compound, symmetry, system, method, average lateral strain [%]
Cd4 Mg1 Se2 Te3, "I-4m2, tetragonal", -0.75% [110] uniaxial strain, DFT (PBEsol), 0.317
Al2 Ga3 In1 P6, "R3, rhombohedral", -1% [1-100] uniaxial strain, DFT (PBEsol), 0.239
WN2, P-6m2, +1% uniaxial strain along [1-100], DFT (PBEsol), -0.203
Ti3Ta5C4, P3m1, -1.5% uniaxial strain along [0001], DFT (PBEsol), 0.340
I1 Se8 V2, "I422, tetragonal", -0.75% [110] uniaxial strain, DFT (PBE), 0.196
Al1 In1 Mg1 O4, "R3m, rhombohedral", +1% [1-100] uniaxial strain, DFT (PBE), -0.318
Li1 Na1 Nb2 O6, "R3, rhombohedral", -3% [0001] uniaxial strain, DFT (PBE), 0.719
O6 Ru1 Sn1 Sr2, "I4/m, tetragonal", +1.6% [001] uniaxial strain, DFT (PBEsol), -0.487